First-principles data

* NaCuC2 (#123), +1% isotropic strain within the (110) plane: r2SCAN+D4 theoretical smallest direct gap 1.167 eV